First-principles data

HSE06 on r2SCAN geometries gives an O atom (bonded to 3 In; to 3 In and 1 Zn without the defect; 3.18 Å from the defect) at interstitial H (charge -1; as a hydroxyl; nearest metals Ga at 2.5 Å, In at 2.7 Å, Zn at 3.0 Å, In at 3.4 Å and In at 3.5 Å) in a-InGaZnO4 cooled at a rate of 270 × 10¹² K/s (remark: such values missed their lab check; a learned potential made the glass; it may ionize in a larger cell; metals trap two of the electrons, and in HSE06 such forms are almost never as stable as charge +1) a ¹⁷O NMR quadrupolar coupling parameter C_Q of 3.52 MHz.